cubic CoSi (No. 198); DFT (r2SCAN); formation energy: -0.51 eV/atom; vs experimental value: formation enthalpy -24 kcal/mol (FeSi type)